DFT results

r2SCAN+D3(BJ) predicts that Ge substituting for P in InPS4 (space group C2) (under +0.75% of biaxial strain in the (100) plane, 1 in 5) (remark: doubtful: the moment doesn't fit the electron count, so bands are partly filled on this k-mesh) has a total spin moment ms of the cell of 0.704 μ_B and a highest spin moment of any atom of 0.066 μ_B. DFT (LDA) predicts that a neutral vacant Mg site in MgPbI4 (space group #164) (24-atom cell) (remark: doubtful: the moment doesn't fit the electron count, so bands are partly filled on this k-mesh) has a total spin moment ms of the cell of 1.788 μ_B and a highest spin moment of any atom of 0.250 μ_B. RPBE predicts that neutral Li at an interstitial site in M'-YTaO4 (24-atom cell) (remark: doubtful) has a total spin moment ms of the cell of 1 μ_B. hybrid DFT (HSE06) gives a neutral vacant P site (next to 3 Al and 1 In) in In2AlP3 (space group #156) (24-atom cell) (remark: doubtful) a total spin moment ms of the cell of 0.500 μ_B and a highest spin moment of any atom of 0.034 μ_B. DFT (r2SCAN) predicts that Ag substituting for Si (site 2 of 2) in GeSi3O8 (space group Immm) (1 in 9) (remark: doubtful) has a total spin moment ms of the cell of 0.500 μ_B and a highest spin moment of any atom of 0.215 μ_B. DFT-PBEsol gives Ga at the Mg position (site 2 of 2) in Mg2B2O5 (space group #2) (12.5% Ga) a total spin moment ms of the cell of 0.917 μ_B and a highest spin moment of any atom of 0.334 μ_B. PBE+D3(BJ) predicts that vanadium at the Zr position in Hf2ZrS3Se3 (space group #156) (1 in 4) has a total spin moment ms of the cell of 1.078 μ_B and a highest spin moment of any atom of 1.142 μ_B. DFT-PBE gives Ga at the W position (site 1 of 4) in ordered WS0.25Se1.75 (space group #156) (1 in 12) (remark: doubtful) a total spin moment ms of the cell of 0.000 μ_B and a highest spin moment of any atom of 0.000 μ_B. DFT-PBEsol predicts that Cl at the Se position (site 1 of 3) in ordered YBiSe1.5Te1.5 (space group #1) (1 in 9) (remark: doubtful) has a total spin moment ms of the cell of 0.318 μ_B and a highest spin moment of any atom of 0.042 μ_B. PBE0 gives B substituting for C (site 3 of 5) in SnSi4C5 (space group Cm) (1 in 15) (remark: doubtful) a total spin moment ms of the cell of 0.000 μ_B and a highest spin moment of any atom of 0.000 μ_B. DFT-PBE predicts that In substituting for Pd in PdNi (space group R-3m) (25% In) (remark: doubtful) has a total spin moment ms of the cell of 2.404 μ_B. WC gives Si at the As position (site 2 of 2) in ordered K0.5Na0.5MgAs (space group #25) (under -1.5% of biaxial strain in the (100) plane, 1 in 8) (remark: doubtful) a total spin moment ms of the cell of 0.333 μ_B and a highest spin moment of any atom of 0.132 μ_B.